{"compound": "uranium arsenide UAs", "space_group": "Fm-3m, No. 225", "system": "neutral point defect V_As, 32 atoms per supercell", "method": "r2SCAN", "DOS near E_F (about ±0.4 eV) [states/eV per atom]": 1.399, "spin polarisation in the vicinity of the Fermi level [%]": 65.13, "net μ_spin per cell [μB]": 41.68, "largest atomic spin magnetic moment [μB]": 2.532}
{"compound": "IrSiTe", "space_group": "P2_1/c, No. 14", "method": "HSE06", "calculated lowest direct band-gap energy E_dir [eV]": 1.897}
{"compound": "Ge2SeTe", "space_group": "Cm", "system": "(010) surface, 10.1 Å film", "method": "LAK", "electron affinity χ [eV]": 4.0}
{"compound": "Y-Rh-Al-Sn compound Y3RhAl3Sn2", "space_group": "P31m, No. 157", "system": "neutral point defect Al_Y, 27-atom supercell, referenced to the pure elements", "method": "PBEsol", "E_f [eV]": 2.3}